First-principles data

Within the mean of r2SCAN and BEEF-vdW, O₂ on the zirconium (0001) surface at an oxygen coverage of 3/8 monolayer (oxygen placed away from the pair) is found to have an O₂ dissociation activation energy Ea of 0.00 eV and a dissociative adsorption energy of O₂ of -11.4 eV.
O2 on Ru(0001) at +8% strain, bare was studied in the mean of r2SCAN and BEEF-vdW, where its O₂ dissociation activation energy Ea equals 0.00 eV and its dissociative adsorption energy of O₂ equals -6.02 eV.
O₂ on Os(0001) subjected to -2.1% strain in the presence of 3/4 ML of O adatoms was studied in r2SCAN (our DFT code), where its O₂ dissociation activation energy Ea equals 0.91 eV, its dissociative adsorption energy of O₂ equals -2.30 eV and its Φ before O₂ adsorption equals 6.08 eV.
O₂ on Pd(111) with no preadsorbed species was studied in BEEF-vdW (Quantum ESPRESSO), where its O₂ dissociation activation energy Ea equals 0.083 eV, its dissociative adsorption energy of O₂ equals -1.95 eV and its Φ before O₂ adsorption equals 5.42 eV.
O2 on a monolayer of Zn on Ru(0001) at -4.5% strain, bare was studied in the mean of r2SCAN and BEEF-vdW, where its O₂ dissociation activation energy Ea equals 0.064 eV, its dissociative adsorption energy of O₂ equals -3.22 eV and its Φ before O₂ adsorption equals 4.70 eV.
Within PET-MAD (a learned potential), O₂ on a Zn monolayer on Os(0001) under -4.5% strain with 1/4 ML of preadsorbed O is found to have an O₂ dissociation activation energy Ea of 0.00 eV and a dissociative adsorption energy of O₂ of -6.52 eV.
Within PET-MAD (a learned potential), O₂ on the oxygen-precovered (111) surface of iridium (1/2 monolayer O) is found to have an O₂ dissociation activation energy Ea of 0.00 eV and a dissociative adsorption energy of O₂ of -3.38 eV.
Within the mean of r2SCAN and BEEF-vdW, O₂/Co(0001) (clean surface, strain ε = +4%) is found to have an O₂ dissociation activation energy Ea of 0.00 eV, a dissociative adsorption energy of O₂ of -5.31 eV and a Φ before O₂ adsorption of 4.78 eV.
O2 on a monolayer of Au on Hf(0001), bare was studied in PET-MAD (a learned potential), where its O₂ dissociation activation energy Ea equals 0.00 eV and its dissociative adsorption energy of O₂ equals -9.62 eV.
Within PET-MAD (a learned potential), O₂ on a Re monolayer on V(110) under -3.6% strain with 3/4 ML of preadsorbed O is found to have an O₂ dissociation activation energy Ea of 0.00 eV and a dissociative adsorption energy of O₂ of -5.71 eV.
O₂ on an Os monolayer on Tc(0001) under -4.8% strain with 3/4 ML of preadsorbed O was studied in BEEF-vdW (Quantum ESPRESSO), where its O₂ dissociation activation energy Ea equals 1.1 eV and its dissociative adsorption energy of O₂ equals -1.74 eV.
Within PET-MAD (a learned potential), O₂ on an Os monolayer on Ru(0001) with 3/4 ML of preadsorbed O is found to have an O₂ dissociation activation energy Ea of 0.00 eV and a dissociative adsorption energy of O₂ of -4.69 eV.
O₂ on the oxygen-precovered (110) surface of tungsten (3/4 monolayer O) was studied in r2SCAN (VASP, free layers: 2, layers: 4), where its O₂ dissociation activation energy Ea equals 0.00 eV, its dissociative adsorption energy of O₂ equals -7.53 eV and its Φ before O₂ adsorption equals 5.80 eV.
O₂ on a Cd monolayer on W(110) with 1/4 ML of preadsorbed O was studied in the mean of r2SCAN and BEEF-vdW (remark: a saddle wasn't confirmed), where its O₂ dissociation activation energy Ea equals 0.00 eV, its dissociative adsorption energy of O₂ equals -3.29 eV and its Φ before O₂ adsorption equals 4.74 eV.
Within BEEF-vdW (VASP), O₂ on Rh(111) with no preadsorbed species is found to have an O₂ dissociation activation energy Ea of 0.00 eV, a dissociative adsorption energy of O₂ of -3.27 eV and a Φ before O₂ adsorption of 5.27 eV.
O₂ on an Au monolayer on Nb(110) under +6.3% strain with 1/4 ML of preadsorbed O was studied in PET-MAD (a learned potential), where its O₂ dissociation activation energy Ea equals 0.00 eV and its dissociative adsorption energy of O₂ equals -7.32 eV.